{"compound": "PbZrO3", "space_group": "R-3", "method": "HSE06+D3", "energy of formation [eV per atom]": -2.52}
{"compound": "(114)-oriented Ba3Au4Sn4 surface", "space_group": "Immm", "method": "DFT (r2SCAN)", "work function [eV]": 3.23}
{"compound": "Y5Mo2O12", "space_group": "C2/m", "method": "Meep, on r2SCAN with the gap of HSE06", "wire grid's extinction ratio at 193 nm [dB]": 12.3, "wire grid's transmittance at 193 nm [%]": 50}
{"compound": "Y4As3", "space_group": "R-3m", "method": "DFT (r2SCAN)", "theoretical band gap [eV]": 0.00}
{"compound": "TlMn2S4", "space_group": "P2/m", "method": "r2SCAN, harmonic", "lowest optical phonon at Γ (negative if imaginary) by r2SCAN [cm⁻¹]": 33, "highest phonon at Γ without the LO shift by r2SCAN [cm⁻¹]": 343, "lowest phonon among the waves that double the cell (negative if imaginary) by r2SCAN [cm⁻¹]": 15, "most imaginary phonon (negative, or 0 if there is none) by r2SCAN [cm⁻¹]": 0, "top of the phonon spectrum by r2SCAN [cm⁻¹]": 350, "mean phonon frequency by r2SCAN [cm⁻¹]": 179}
{"compound": "Al2TeSe2", "space_group": "Cc", "method": "rev-vdW-DF2", "density [g/cm³]": 4.17, "energy above competing phases [meV/atom]": 40}
{"compound": "Y3InTe2", "space_group": "Immm", "method": "Boltzmann equation in the hybrid HSE06", "share of the lattice thermal conductivity that is tunnelling between modes at 300 K by the Boltzmann equation in HSE06 [%]": 2.01, "mean width of the phonons, as a share of their frequency, at 300 K by the Boltzmann equation in HSE06 [%]": 0.77}
{"compound": "Hf3Te2", "space_group": "I4/mmm", "method": "r2SCAN+D4", "energy of formation [eV per atom]": -0.70}
{"compound": "MgSn2O5", "space_group": "Cmcm", "method": "DFT (r2SCAN)", "electrons' distance to the next band at their edge [eV]": 2.27, "holes' least distance to the next band, among the states near their edge [eV]": 0.14, "hole mass in the lightest direction [mₑ]": 0.72, "hole mass in the heaviest direction [mₑ]": 16.27, "distance from the holes' edge to the other spin's [eV]": 0.00, "holes' distance to the next band at their edge [eV]": 0.35}
{"compound": "Sb4TeS2", "space_group": "R-3m", "method": "r2SCAN+D4", "remark": "without spin-orbit coupling", "theoretical band gap [eV]": 0.00}
{"compound": "cristobalite-like GeSe2", "space_group": "I-42d", "method": "r2SCAN with the gap of HSE06, with independent particles", "highest principal refractive index at 1310 nm": 2.79}
{"compound": "(102)-oriented Ag2MgGeTe4 surface", "space_group": "I-42m", "method": "DFT (r2SCAN)", "surface energy [J/m²]": 0.31}